{"formula": "tetragonal intermetallic Y2Cu3Al5", "sg": "No. 99", "xc": "DFT (r2SCAN)", "r2SCAN resistivity of a square wire of width 8 nm at 300 K [micro-ohm cm]": 26.1}
{"formula": "triclinic Mo2VTiCu2O12", "sg": "No. 1", "xc": "DFT (r2SCAN)", "total magnetic moment per atom [μB per atom]": 0.06}
{"formula": "monoclinic antimonic sulfide", "sg": "No. 4", "xc": "DD-RSH-CAM with spin-orbit coupling", "calculated energy band gap [eV]": 2.66}
{"formula": "monoclinic Ni19Li2Si6O32", "sg": "No. 12", "xc": "DFT (r2SCAN)", "heat of formation [eV per atom]": -1.78}
{"formula": "tetragonal BeLi2GeS4", "sg": "No. 82", "xc": "DFT (r2SCAN)", "clamped-ion permittivity ε_∞ computed with the r2SCAN functional": 4.64}
{"formula": "tetragonal intermetallic NiCuAl2", "sg": "No. 123", "xc": "r2SCAN, at 300 K with vibrations", "r2SCAN volume at 300 K including vibrational effects [Å³/atom]": 12.45}
{"formula": "rhombohedral ZrHf2B4N", "sg": "No. 166", "case": "spin-orbit: if heavy", "xc": "the Boltzmann equation for a metal (r2SCAN, scaled by Ziman's formula, with PBEsol's spin-orbit correction)", "Ziman resistivity ρ_e-ph at T = 77 K (r²SCAN plus SOC correction, if any) [micro-ohm cm]": 1.10}
{"formula": "monoclinic zinc diarsenide", "sg": "No. 14", "case": "wavelength: 850, thickness: 600, diameter: 5, bias: 1.2, gap: G0W0, bands: hse06", "xc": "AMSET (on HSE06's bands)", "electron mobility (μ_e) in the PD [cm² V⁻¹ s⁻¹]": 1060.5, "mobility μ_p of holes in the photodiode material [cm² V⁻¹ s⁻¹]": 318.4}
{"formula": "trigonal mercury gallium telluride HgGa2Te2", "sg": "No. 164", "xc": "r2SCAN+rVV10", "volume [Å³/atom]": 31.5}
{"formula": "trigonal ordered BaSn2Te2.5S0.5", "sg": "No. 164", "case": "carriers: both", "xc": "full matrix elements in PBEsol, on HSE06's bands", "electron mobility μ_e (full matrix elements) [cm² V⁻¹ s⁻¹]": 220, "hole mobility calculated with full matrix elements [cm² V⁻¹ s⁻¹]": 290}
{"formula": "orthorhombic intermetallic NbMo2Al", "sg": "No. 40", "xc": "DFT (r2SCAN)", "heat of formation [eV per atom]": -0.27}
{"formula": "monoclinic Se11S", "sg": "No. 5", "xc": "AMSET without the carriers' screening of phonons (r2SCAN's bands fitted to HSE06's, with spin-orbit coupling)", "Seebeck coefficient calculated with AMSET at 600 K and a hole concentration of 10¹⁹ cm⁻³ [μV/K]": 488, "polar optical phonon scattering rate of holes in the pure crystal at 600 K [per ps]": 53.1}
{"formula": "monoclinic barium selenide Ba3Se4", "sg": "No. 12", "xc": "r2SCAN+rVV10", "total magnetic moment per atom [μB per atom]": 0.00}
{"formula": "ilmenite lithium metaniobate", "xc": "r2SCANh", "static dielectric constant κ": 21.2, "observed": "LiNbO3 (R3c): static permittivity 28 (single crystal, along polar axis)"}
{"formula": "orthorhombic tantalum chromium boride TaCrB2", "sg": "No. 38", "case": "spin-orbit: if heavy", "xc": "the Boltzmann equation for a metal (r2SCAN, scaled by Ziman's formula, with PBEsol's spin-orbit correction)", "Ziman resistivity ρ_e-ph at T = 77 K (r²SCAN plus SOC correction, if any) [micro-ohm cm]": 2.93}
{"formula": "Bi2Cu3PdO7", "sg": "P2/m", "xc": "DFT (r2SCAN)", "highest magnetic moment on any atom [μB]": 0.57, "net magnetization [T]": 0.00, "energy gain of the FM state over the most stable alternative spin configuration [meV per magnetic atom]": -58}